Simulation summary

Within DFT-r2SCAN, CaCuSb (space group P4/nmm) is found to have an average DOS within approximately ±0.4 eV of the Fermi level of 0.121 states/eV per atom and a highest zone-center phonon frequency of the computed cell of 199.3 1/cm.

WVZrSnS8 (space group P-1) was studied in DFT-PBEsol, where its average DOS within approximately ±0.4 eV of the Fermi level equals 0.464 states/eV per atom, its G<sub>H</sub> equals 27.22 GPa, its Young's modulus (Voigt–Reuss–Hill average) equals 66.08 GPa, its Poisson's ratio from the Hill-averaged bulk and shear moduli equals 0.214, its polycrystalline longitudinal elastic wave velocity v<sub>l</sub> equals 3.990 km s⁻¹ and its aggregate shear-wave velocity V<sub>S</sub> equals 2.408 km s⁻¹.

intermetallic V<sub>5</sub>Ni (space group P-1) was studied in DFT (LDA), where its average DOS within approximately ±0.4 eV of the Fermi level equals 1.121 states/eV per atom.

YLuCo4Ge4 (space group Cmmm) was studied in LAK, where its average DOS within approximately ±0.4 eV of the Fermi level equals 0.477 states/eV per atom.

Within DFT-r2SCAN, intermetallic Ta<sub>2</sub>TiCo<sub>9</sub> (space group P-3m1) (+1.5% biaxial strain in the (0001) plane) is found to have an average DOS within approximately ±0.4 eV of the Fermi level of 0.938 states/eV per atom, an E(ε) − E(0) of 8.935 meV per atom and an average in-plane stress (σ<sub>xx</sub> + σ<sub>yy</sub>)/2 (tensile > 0) of 7.994 GPa.

In<sub>3</sub>Cu<sub>3</sub>AuAg<sub>2</sub>Y<sub>3</sub> (space group Imm2) was studied in DFT-PBEsol, where its average DOS within approximately ±0.4 eV of the Fermi level equals 0.374 states/eV per atom, its G<sub>H</sub> equals 30.36 GPa, its Young's modulus (Voigt–Reuss–Hill average) equals 82.33 GPa, its highest zone-center phonon frequency of the computed cell equals 180.0 1/cm, its mixing enthalpy with respect to F-43m YAgCuIn and F-43m YAuCuIn equals -0.458 meV per atom and its Poisson's ratio from the Hill-averaged bulk and shear moduli equals 0.356.

ruthenium monoaluminide (RuAl) (space group P4/mmm) was studied in DFT (LDA), where its average DOS within approximately ±0.4 eV of the Fermi level equals 0.738 states/eV per atom.

Pt3MoSe2Te6 (space group P3m1) was studied in SCAN+rVV10, where its average DOS within approximately ±0.4 eV of the Fermi level equals 0.426 states/eV per atom.

Within revTPSS, intermetallic CuRhPt<sub>4</sub>Al<sub>6</sub> (space group I4/mmm) is found to have an average DOS within approximately ±0.4 eV of the Fermi level of 0.335 states/eV per atom.

Within HSEsol, VHg2 (space group I4/mmm) is found to have an average DOS within approximately ±0.4 eV of the Fermi level of 0.356 states/eV per atom and a highest spin moment of any atom of 1.259 Bohr magnetons.

intermetallic NiAl<sub>2</sub> (space group Pnnm) (on the lattice of NiSi2) was studied in MS-PBEl, where its average DOS within approximately ±0.4 eV of the Fermi level equals 0.469 states/eV per atom.

W3Ta8Mo (space group Immm) (at 4 GPa) was studied in DFT-r2SCAN, where its average DOS within approximately ±0.4 eV of the Fermi level equals 0.902 states/eV per atom.

Within DFT-PBEsol, the tungsten molybdenum aluminum carbide W<sub>3</sub>Mo<sub>3</sub>Al<sub>2</sub>C<sub>4</sub> (space group P-3m1) is found to have an average DOS within approximately ±0.4 eV of the Fermi level of 0.666 states/eV per atom, a G<sub>H</sub> of 111.3 GPa, a Young's modulus (Voigt–Reuss–Hill average) of 289.6 GPa, a single-crystal elastic constant C11 of 387.5 GPa, a single-crystal elastic constant C12 of 167.5 GPa and a single-crystal elastic constant C13 of 170.9 GPa.

Within DFT-PBEsol, intermetallic Mg<sub>3</sub>Pd<sub>6</sub>Ag<sub>2</sub>Au (space group C2/m) (+1.6% biaxial strain in the (001) plane) is found to have an average DOS within approximately ±0.4 eV of the Fermi level of 0.421 states/eV per atom, an E(ε) − E(0) of 6.025 meV per atom and an average in-plane stress (σ<sub>xx</sub> + σ<sub>yy</sub>)/2 (tensile > 0) of 3.783 GPa.

Within DFT-r2SCAN, intermetallic FeNiPt<sub>8</sub> (space group P2/m) is found to have an average DOS within approximately ±0.4 eV of the Fermi level of 0.951 states/eV per atom, a degree of spin polarisation around E<sub>F</sub> of -10.08 %, a G<sub>H</sub> of 75.48 GPa, a Young's modulus (Voigt–Reuss–Hill average) of 205.7 GPa, a highest zone-center phonon frequency of the computed cell of 279.2 1/cm and a highest spin moment of any atom of 3.408 Bohr magnetons.

TiNi2Pt2 (space group C2/m) was studied in optPBE-vdW, where its average DOS within approximately ±0.4 eV of the Fermi level equals 1.268 states/eV per atom and its mixing enthalpy with respect to I4/m TiNi<sub>4</sub> and I4/m TiPt<sub>4</sub> equals -65.82 meV per atom.

V2Pt3Pd (space group Pmm2) was studied in DFT-r2SCAN, where its average DOS within approximately ±0.4 eV of the Fermi level equals 0.697 states/eV per atom.

Within DFT-HSE06, intermetallic Mg<sub>2</sub>CdSc<sub>6</sub>Hg<sub>3</sub> (space group Cmmm) (on the lattice of Mg2CdSc6Zn3) is found to have an average DOS within approximately ±0.4 eV of the Fermi level of 0.610 states/eV per atom.

Pd3CuNi2In6 (space group R-3) (on the lattice of Pd3CuAu2In6) was studied in DFT (LDA), where its average DOS within approximately ±0.4 eV of the Fermi level equals 0.458 states/eV per atom.

Within DFT-PBEsol, Al<sub>3</sub>N<sub>2</sub>P (space group P3m1) (+1.5% shear strain between [0001] and [11-20]) is found to have an average DOS within approximately ±0.4 eV of the Fermi level of 0.069 states/eV per atom, an E(ε) − E(0) of 0.534 meV per atom and a τ of 0.865 GPa.

intermetallic V<sub>2</sub>MoW (space group Pmmm) was studied in DFT (LDA), where its average DOS within approximately ±0.4 eV of the Fermi level equals 0.933 states/eV per atom.

Within BEEF-vdW, the yttrium lutetium cobalt carbide YLuCo<sub>2</sub>C<sub>2</sub> (space group Fmmm) is found to have an average DOS within approximately ±0.4 eV of the Fermi level of 0.650 states/eV per atom, a degree of spin polarisation around E<sub>F</sub> of -29.25 %, a highest spin moment of any atom of 0.517 Bohr magnetons and a mixing enthalpy with respect to P42/mmc YCoC and P42/mmc LuCoC of 2.857 meV per atom.

the tantalum ruthenium nitride TaRuN (space group P4/nmm) was studied in DFT (LDA), where its average DOS within approximately ±0.4 eV of the Fermi level equals 0.657 states/eV per atom.

intermetallic HfZrZnGa (space group F222) was studied in WC, where its average DOS within approximately ±0.4 eV of the Fermi level equals 0.671 states/eV per atom.

hexagonal niobium diboride was studied in DFT-PBEsol, where its average DOS within approximately ±0.4 eV of the Fermi level equals 0.334 states/eV per atom, its ħω_p (directional average) equals 8.488 eV, its in-plane Drude plasma frequency equals 8.355 eV, its Drude plasma frequency for light polarized along c equals 8.748 eV, its orientationally averaged ρλ figure of merit equals 6.092 10⁻¹⁶ Ω m² and its in-plane ρ<sub>0</sub> × λ (⊥ c) equals 6.217 10⁻¹⁶ Ω m².

the magnesium scandium molybdenum oxide MgScMoO<sub>4</sub> (space group Imma) was studied in HISS, where its average DOS within approximately ±0.4 eV of the Fermi level equals 0.093 states/eV per atom.

Within DFT-r2SCAN, the cesium rubidium nickel hydride Cs<sub>2</sub>RbNi<sub>3</sub>H<sub>9</sub> (space group R-3m) is found to have an average DOS within approximately ±0.4 eV of the Fermi level of 0.246 states/eV per atom.

Within DFT-PBEsol, Hf<sub>4</sub>Ge<sub>3</sub>C (space group Pm-3m) is found to have an average DOS within approximately ±0.4 eV of the Fermi level of 0.234 states/eV per atom, a G<sub>H</sub> of 71.67 GPa, a Young's modulus (Voigt–Reuss–Hill average) of 184.4 GPa, a highest zone-center phonon frequency of the computed cell of 272.4 1/cm, a Poisson's ratio from the Hill-averaged bulk and shear moduli of 0.287 and a polycrystalline longitudinal elastic wave velocity v<sub>l</sub> of 4.641 km s⁻¹.

the yttrium chromium indium nitride Y<sub>6</sub>CrIn<sub>2</sub>N<sub>3</sub> (space group C2/m) was studied in DFT-PBEsol, where its average DOS within approximately ±0.4 eV of the Fermi level equals 0.609 states/eV per atom, its degree of spin polarisation around E<sub>F</sub> equals 8.68 %, its G<sub>H</sub> equals 41.84 GPa, its Young's modulus (Voigt–Reuss–Hill average) equals 107.3 GPa, its highest zone-center phonon frequency of the computed cell equals 424.8 1/cm and its highest spin moment of any atom equals 4.172 Bohr magnetons.

intermetallic Zr<sub>3</sub>Pd<sub>5</sub>AuAl<sub>3</sub> (space group Imm2) was studied in DFT-PBEsol, where its average DOS within approximately ±0.4 eV of the Fermi level equals 0.550 states/eV per atom and its highest zone-center phonon frequency of the computed cell equals 276.9 1/cm.

Ni2CrS4 (space group I-42m) was studied in DFT-r2SCAN, where its average DOS within approximately ±0.4 eV of the Fermi level equals 0.764 states/eV per atom.

Within LAK, the palladium zinc arsenide PdZnAs (space group F-43m) is found to have an average DOS within approximately ±0.4 eV of the Fermi level of 0.335 states/eV per atom.